Within HSE06, a P_S center in rhombohedral moly disulfide (site 3a, first shell 3 × Mo at 2.40 Å on average, μ_i = μ_i(elemental)) (remark: not checked against measurements) is found to have a defect formation energy E^f for a mid-gap Fermi level of 1.12 eV, a thermodynamically stable charge state at E_F = E_VBM + E_g/2 of -1 e, a ΔE_f(q = 0) with the Fermi energy at the VBM of 1.69 eV and a ΔE_f(q = -1) with the Fermi energy at the VBM of 1.79 eV.

Within r2SCAN with HSE06 band edges, Ca on Ga's site in zinc-blende GaAs (space group F-43m) (with the pure elements as reservoirs) (remark: a lower state may be missing; not checked against measurements) is found to have a defect formation energy E^f for a mid-gap Fermi level of 0.38 eV and a thermodynamically stable charge state at E_F = E_VBM + E_g/2 of -1 e.

Within rev-vdW-DF2 with HSE06 band edges, a Ta_Hf center in hafnium zirconate (HfZrO4) (space group P21) (ordered alloy, chemical potentials referenced to the elemental phases) (remark: not checked against measurements) is found to have a defect formation energy E^f for a mid-gap Fermi level of 1.64 eV and a thermodynamically stable charge state at E_F = E_VBM + E_g/2 of 1 e.

A Mo_Zr center in ferroelectric orthorhombic zirconium(IV) oxide (chemical potentials referenced to the elemental phases) was studied in rev-vdW-DF2 with HSE06 band edges (remark: not checked against measurements), where its defect formation energy E^f for a mid-gap Fermi level equals 5.59 eV and its thermodynamically stable charge state at E_F = E_VBM + E_g/2 equals 1 e.

Within HSE06, a H_i center in tetragonal barium metatitanate (space group P4mm) (chemical potentials referenced to the elemental phases) (remark: the perfect host is probably unstable at 0 K; a lower state may be missing; not checked against measurements) is found to have a defect formation energy E^f for a mid-gap Fermi level of -0.54 eV, a thermodynamically stable charge state at E_F = E_VBM + E_g/2 of 1 e and a ΔE_f(q = +1) with the Fermi energy at the VBM of -2.22 eV.

Within rev-vdW-DF2 with HSE06 band edges, a B_N center in α-trisilicon tetranitride (site 2a, first shell 3 × Si at 1.73 Å on average, μ_i = μ_i(elemental)) (remark: not checked against measurements) is found to have a defect formation energy E^f for a mid-gap Fermi level of 3.81 eV and a thermodynamically stable charge state at E_F = E_VBM + E_g/2 of 0.00 e.

Within r2SCAN with HSE06 band edges, Nb on Si's site in Si2ON2 (space group Cmc21) (with the pure elements as reservoirs) (remark: not checked against measurements) is found to have a defect formation energy E^f for a mid-gap Fermi level of 2.92 eV and a thermodynamically stable charge state at E_F = E_VBM + E_g/2 of 1 e.

A K_Hf center in baddeleyite-type hafnium(IV) oxide (chemical potentials referenced to the elemental phases) was studied in r2SCAN with HSE06 band edges (remark: not checked against measurements), where its defect formation energy E^f for a mid-gap Fermi level equals 9.00 eV and its thermodynamically stable charge state at E_F = E_VBM + E_g/2 equals -3 e.

A Ga_Nb center in zeta-diniobium pentoxide (chemical potentials referenced to the elemental phases) was studied in rev-vdW-DF2 with HSE06 band edges (remark: not checked against measurements), where its defect formation energy E^f for a mid-gap Fermi level equals 5.54 eV and its thermodynamically stable charge state at E_F = E_VBM + E_g/2 equals -2 e.

Within r2SCAN with HSE06 band edges, a Ca_Ti center in rutile titanium(IV) oxide (chemical potentials referenced to the elemental phases) (remark: not checked against measurements) is found to have a defect formation energy E^f for a mid-gap Fermi level of 3.40 eV and a thermodynamically stable charge state at E_F = E_VBM + E_g/2 of -2 e.

Within r2SCAN+rVV10 with HSE06 band edges, a Rh_W center in tungstenite (tungsten(IV) sulfide) (space group P63/mmc) (chemical potentials referenced to the elemental phases) (remark: not checked against measurements) is found to have a defect formation energy E^f for a mid-gap Fermi level of 3.80 eV and a thermodynamically stable charge state at E_F = E_VBM + E_g/2 of 0.00 e.

Within r2SCAN with HSE06 band edges, a Hf_Ti center in lead zirconate titanate 50/50 (Pb2ZrTiO6) (space group R3m) (chemical potentials referenced to the elemental phases) (remark: not checked against measurements) is found to have a defect formation energy E^f for a mid-gap Fermi level of -1.11 eV and a thermodynamically stable charge state at E_F = E_VBM + E_g/2 of 0.00 e.

Within r2SCAN with HSE06 band edges, a Si_Sn center in rutile tin(IV) oxide (chemical potentials referenced to the elemental phases) (remark: not checked against measurements) is found to have a defect formation energy E^f for a mid-gap Fermi level of -1.60 eV and a thermodynamically stable charge state at E_F = E_VBM + E_g/2 of 0.00 e.

A Cl_P center in zinc-blende aluminum monophosphide (space group F-43m) (chemical potentials referenced to the elemental phases) was studied in HSE06 (remark: not checked against measurements), where its defect formation energy E^f for a mid-gap Fermi level equals 0.81 eV, its thermodynamically stable charge state at E_F = E_VBM + E_g/2 equals 2 e, its ΔE_f(q = +2) with the Fermi energy at the VBM equals -1.48 eV, its ΔE_f(q = +1) with the Fermi energy at the VBM equals 0.31 eV and its ΔE_f(q = 0) with the Fermi energy at the VBM equals 2.45 eV.

Within r2SCAN with HSE06 band edges, a Cl_i center in bixbyite scandium sesquioxide (chemical potentials referenced to the elemental phases) (remark: a lower state may be missing; not checked against measurements) is found to have a defect formation energy E^f for a mid-gap Fermi level of 3.14 eV and a thermodynamically stable charge state at E_F = E_VBM + E_g/2 of -1 e.

Within HSE06, a Li_i center in h-boron nitride (space group P63/mmc) (chemical potentials referenced to the elemental phases) (remark: a lower state may be missing; not checked against measurements) is found to have a defect formation energy E^f for a mid-gap Fermi level of 0.06 eV, a thermodynamically stable charge state at E_F = E_VBM + E_g/2 of 1 e, a ΔE_f(q = +1) with the Fermi energy at the VBM of -2.70 eV and a ΔE_f(q = 0) with the Fermi energy at the VBM of 2.53 eV.